Computed values

Calculations on the (10-10) surface of C14 YOs2 (P63/mmc) (13.6 Å film) with PBEsol yield a work function of 3.21 eV.
Calculations on a (100) slab of TaV (Cmmm) (film thickness 6.4 Å) with PBE yield a work function of 3.79 eV.
Calculations on a (10-10) film of TiMoN2 (about 7 Å thick) with PW91 yield a work function of 4.25 eV.
Calculations on the (10-10) surface of Ta2NbN3 (P-62c) (4.5 Å film) with r²SCAN yield a work function of 4.44 eV.
With PBEsol, we obtain for a (100) slab of TaMo (Cmmm) (film thickness 9.7 Å) a work function of 3.97 eV.
Calculations on a thin film exposing the (111) face of MnPt₃ (with a thickness of about 9 Å) with r²SCAN yield a work function of 5.15 eV.
Calculations on a (100) slab of ZrNiGe₂ (Pmn2₁) (film thickness 7.8 Å) with r²SCAN yield a work function of 4.09 eV.
Calculations on a (101̄0) slab of TaNbC₂ (P3̄m1) (film thickness 16.2 Å) with LDA yield a work function of 4.89 eV.